DFT results

When a SnS2 bilayer with antiparallel layers shifting laterally from AbC AcB to AbC BaC stacking order (biaxially strained by -2%, stacking written from the bottom layer up, anion sites capitalized) is calculated with rev-vdW-DF2 (remark: not checked against measurements), the maximum interlayer shear stress is 361 MPa.
We ran LDA on a bilayer of HfSSe (S-Hf-Se from the bottom) sliding from AbC AcB to AbC BaC stacking (sites lettered from the bottom, anions in capitals) (remark: not checked against measurements) and found that its τ_max for interlayer sliding out of AbC BaC stacking is 279 MPa.